DFT results

| Formula | Space group | Case | observed | Method | Remark | Result |
|---|---|---|---|---|---|---|
| As3 La8 P1 S4 | R-3m | neutral As-on-S antisite defect (As_S) (site 2 of 2), 32-atom cell | - | r²SCAN | - | density of states within about 0.4 eV of the Fermi level 0.356 states/eV per atom |
| Ca1 Cd1 H1 P1 | P6₃mc | (11-20)-oriented surface, 10.5 Å film | - | HISS | - | electron affinity 2.54 eV |
| Co2 Ir2 Ru1 | P-3m1 | - | - | GGA-PBEsol | - | formation energy 0.04 eV/atom |
| Cr2 N1 Rh1 | R3m | - | - | MACE-MPA-0 (machine-learned potential) | - | elastic constant C44 104.4 GPa; Poisson's ratio (Hill average) 0.276; longitudinal speed of sound in a polycrystal 6.040 km/s; transverse speed of sound in a polycrystal 3.362 km/s; elastic Debye temperature 508.6 K |
| In4GaTe3Se2 | R-3m | - | - | r²SCAN | doubtful | density of states within about 0.2 eV of the Fermi level 0.448 states/eV per atom |
| V2Ru2Ga | Cmcm | - | - | PET-MAD-S 1.6 (machine-learned potential) | without LO-TO splitting | highest zone-center phonon 314 cm-1 |
| As2 S1 Sc3 | Immm | (001)-oriented surface, 11.3 Å film | - | r²SCAN | - | mean distance to the nearest neighbour 2.642 Å; distance between the film's outermost nuclei 9.818 Å; shortest distance between two atoms 2.525 Å |
| Y2IrNi | P21/m | (010) surface, 6.1 Å film | - | r²SCAN | - | mean distance to the nearest neighbour 2.639 Å; distance between the film's outermost nuclei 3.995 Å; shortest distance between two atoms 2.423 Å |
| CuBiS2 | R-3m | (11-20) surface, 8.3 Å film | bulk CuBiS2 (Pnma): band gap 1.65 eV (approximate value) | r2SCAN+D4 | - | calculated band gap 1.77 eV |
| Ba2 O6 Y1 Zr1 | C2/m | - | - | r²SCAN | - | lattice constant a 10.51 Å; lattice constant b 6.069 Å; lattice constant c 6.109 Å |
| Be2 La2 O5 | C2/c | F atom occupying an O lattice site (F_O) (site 3 of 4), 1 in 20 | - | r²SCAN | - | lattice constant a 7.538 Å; lattice constant b 7.379 Å; lattice constant c 7.448 Å; mean distance from the doped site to its 2 nearest neighbours 1.854 Å; change in volume per atom 0.661 % |
| orthorhombic AgInS₂ | - | - | - | HSE | - | formation energy -0.56 eV/atom |